Computed values

According to r²SCAN+rVV10//rev-vdW-DF2, the reaction Ru(CH2CHCH2)2(cod)* → Ru(CH2CHCH2)(CH2CCH2)(cod)* + H* on Ru(0001) precovered with 1.9 CH2CHCH2 per nm² (1.59 nm² cell, cod: 1,5-cyclooctadiene) (remark: the same calculation in rev-vdW-DF2 missed its lab check on clean surfaces' barriers; it binds differently on the clean surface) has a coverage-induced shift of the transition-state energy from its clean-surface value, both relative to the gas phase of 0.68 eV.